| Compound | Symmetry | Functional | Result |
|---|---|---|---|
| Tl₂As₂SnS₆ | P3̄, trigonal | PET-MAD-S 1.6 (machine-learned potential) | second-order elastic constant C44 9.57 GPa; ν (Hill average) 0.290; aggregate compressional wave velocity VP 3.136 km s⁻¹; isotropic aggregate VS 1.705 km s⁻¹; Debye temperature from elastic constants 191.0 K |
| SbNbP₂Cl₂ | P6̄m2, hexagonal | LDA | density of states within about 0.2 eV of the Fermi energy 0.519 states/eV per atom |